[r²SCAN+rVV10] a-Al2O3 with an OH site density of 7.2 sites/nm², MoOCl4 adsorbed on a full inhibitor layer of acetic acid (bound by AcOH + OH* → C2H3O2* + H2O; 5.4 per nm²), 1.11 nm² cell (remark: one patch of a glass that a learned potential made; the reference layer relaxed to a lower form; the slab has a lower form): shortest distance from the molecule's Mo to an inhibitor's O = 2.22 angstrom, elevation of the precursor's Mo above the highest non-hydrogen atom of the undisturbed layer = 0.8 angstrom, Bader net charge of the adsorbate = -0.08 e